Within transition-state theory on r2SCAN+rVV10 (no better than guessing on published processes), the initial uptake of bis(ethylbenzene)molybdenum after the inhibitor bis(dimethylamino)dimethylsilane (100 Pa; a full layer wherever it stays) on bare TiN(100) vs. amorphous SiO$_{2}$ (4.1 OH nm⁻²) (precursor at 10 Pa) (remark: this method missed its lab check on sticking probabilities; first steps on ideal surfaces, not a film's selectivity; one patch of a glass that a learned potential made; the slab has a lower form; this approach missed its lab check on selectivity; uptake on SiO2 is rough; uptake on TiN(100) is rough) is found to have a decades of uptake selectivity, TiN(100) over SiO$_{2}$, at 150 °C of 5.6, a decades of uptake selectivity, TiN(100) over SiO$_{2}$, at 250 °C of 4.0 and a decades of uptake selectivity, TiN(100) over SiO$_{2}$, at 350 °C of 12.2.